{"formula": "interstitial hydrogen in amorphous indium gallium tin oxide (In:Ga:Sn = 4:1:1)", "case": "model 4 (155 atoms/cell)", "xc": "DFT (r2SCAN)", "remark": "a learned potential made the glass; not checked against measurements", "mean ΔE over all O sites (reference: most stable form found), charge +1 [eV]": 0.98, "energy standard deviation across all O sites, charge +1 [eV]": 0.40}